First-principles data

GGA-PBEsol predicts that orthorhombic MgCd2Se2Te (space group Imm2) has a largest normal-mode wavenumber at the simulation cell's Brillouin-zone center of 278.6 1/cm. r2SCAN meta-GGA predicts that HfNb2O4 (space group I41/amd) has a frequency of the lowest Γ-point optical mode (negative values denote imaginary frequencies) of -232.9 1/cm. HSE06 hybrid DFT gives cubic In4Pd4BiSb3 (indium palladium bismuth antimonide) (space group P-43m) an atomic volume of 23 Å³ per atom. LAK predicts that tetragonal Ti2Pt2GeSi (space group P-4m2) has a computed min. direct gap of 1.168 eV. rVV10 predicts that monoclinic ZrTiSe2S4 (space group Pm) (remark: doubtful) has a CBM effective mass of 1.04 mₑ. PBE0@PBE predicts that trigonal CdZn2S3 (cadmium zinc sulfide) (space group P3m1) (biaxial ε_∥ = +1.6%, (11-20) plane) has a computed min. direct gap of 3.128 eV. vdW-DF3-opt2 gives rhombohedral Al2O3 (aluminum oxide) (space group R3m) (under biaxial strain of +3% in the (0001) plane, other dimensions fixed) a computed bandgap of 3.5 eV. Experiment gives unstrained Al2O3 (phase not stated) a band gap of 8.85 eV (perpendicular orientation). DFT-LDA predicts that tetragonal Cs2TlVSe4 (cesium thallium vanadium selenide) (space group I-42m) (-0.75% axial strain in the [110] direction) has a strain energy of 0.010 meV atom⁻¹ and a tension-positive uniaxial stress of -0.004 GPa. DFT-LDA gives tetragonal Pt8Ni2ZnHg intermetallic (space group I4/mmm) a computed bandgap of 0.0 eV. GGA-PBEsol predicts that tetragonal Sr4GeSe5 (space group I4) has a frequency of the lowest Γ-point optical mode (negative values denote imaginary frequencies) of 48.36 1/cm, an average electronic part of the relative permittivity of 6.598, a long-wavelength index of refraction (isotropic average) of 2.569 and a refractive index difference n_e − n_o of -0.068. GGA-PBEsol gives orthorhombic Hg2Zn3S4Se (space group Imm2) a frequency of the lowest Γ-point optical mode (negative values denote imaginary frequencies) of 24.54 1/cm, an average lattice thermal conductivity at 300 K of 2.336 W m⁻¹ K⁻¹ and an orientation-averaged phonon thermal conductivity at 300 K for isotopically pure material of 2.387 W m⁻¹ K⁻¹. SevenNet-0+D3(BJ) (machine-learned potential) gives LuCuS2 (space group P3m1) a frequency of the lowest Γ-point optical mode (negative values denote imaginary frequencies) of 87.63 1/cm. r2SCAN+rVV10 predicts that orthorhombic SnTe (tin telluride) (space group Pnma) (biaxial ε_∥ = -2%, (100) plane) has a lattice parameter a of 12.31 Å, a unit cell dimension b of 4.332 Å, a c-axis length of 4.674 Å, a density of 6.563 g/cm^3, a mean nearest-neighbour distance of 2.952 Å and a shortest bond length from Te to its first coordination sphere of 2.952 Å. In experiments on unstrained SnTe (cubic, Fm-3m), the density is 6.45 g/cm³. GGA-PBEsol predicts that hexagonal ZrAgCu intermetallic (space group P-6m2) has an atomic volume of 16 Å³ per atom. r2SCAN0+SOC gives rhombohedral Zn7S3SeTe3 (space group R3m) a computed bandgap of 1.9 eV. r2SCAN meta-GGA gives hexagonal YCo3B2 (yttrium cobalt boride) (space group P6/mmm) (with the lattice vectors of ScCo3B2) an electronic DOS in a window of about ±0.2 eV centered on the Fermi energy of 0.362 states/eV per atom, a spin polarisation in the vicinity of the Fermi level of -14.89 %, a maximum atom-resolved spin moment of 0.360 μ_B, an in-plane Drude plasma frequency of 2.397 eV and a resistivity–mean free path product in the basal plane of 33.10 10⁻¹⁶ Ω m².